First-principles data

r2SCAN with HSE06 band edges gives Be substituting for Ga in ordered Ga0.25Al0.75P [P-43m] (atomically ordered alloy) (remark: this method missed its lab check) a most positive thermodynamically stable charge state of 0.00 e and a q_min (lowest stable charge state) of -1 e.
r2SCAN gives a Ga atom (bonded to 4 O; 2.76 Å from the defect) at an O vacancy holding one H (charge -1; as H on metal; the missing O was bonded to 1 In, 1 Ga and 1 Zn; nearest metals Zn at 2.2 Å, Ga at 2.2 Å, In at 2.5 Å, Ga at 2.8 Å and Zn at 3.1 Å) in amorphous multicomponent oxide with In, Ga and Zn cations in a mole ratio of 1:4:1 (remark: such values missed their lab check; a learned potential made the glass; it may ionize in a larger cell; metals trap two of the electrons, and in HSE06 such forms are almost never as stable as charge +1) a NQCC C_Q for Ga-71 of 17.0 MHz and an asymmetry parameter η of the electric field gradient tensor of 0.74.
PBEsol gives the Mg impurity on the (111) surface of Cu [Fm-3m] (Mg adatom at an fcc hollow site on the terrace, unreconstructed vicinal (557) surface, A-type steps, terrace width 12.4 Å, one Mg per 7.6 Å of step length) a z − z(unrelaxed terrace) of 1.99 Å and a minimum Mg-Cu distance of 2.53 Å.
HSE06 gives the Ag interstitial in cristobalite-like GeSe2 [I-42d] (remark: a lower state may be missing; less sure for a partly filled d or f shell; the host's gap may be too narrow; this method missed its lab check) a (+1/-1) transition level above the valence band of 1.98 eV and a (+1/-1) transition level below the conduction band of 0.47 eV.